Computed values

Cu₇Al [Fm-3m] by r2SCAN → volume 12 A^3/atom